Computed values

Compound; Space group; Case; Functional; Lowest optical phonon frequency at Γ (imaginary shown as negative) [cm^-1]
MoRuHg; I4mm; -; HSE; 77.16
KScC₂O₆; R-3; -; vdW-DF2; 115.0
Ag₄SnSb; P4/mmm; (110) in-plane biaxial strain of +0.5%; PET-MAD-S 1.6 (machine-learned potential); 41.43
Mg₃Au₂Cu; Cmmm; in the unit cell of Mg₃Ir₂Cu; r²SCAN; 57.22